Calculated properties

crystal; symmetry; theory; remark; excess enthalpy over a mechanical mixture of Cmcm MgGe2O5 and Cmcm MgHf2O5 [meV/atom]
Mg2HfGe3O10; Cm; HSE06; doubtful: it includes the strain energy of another functional's geometry; 31.62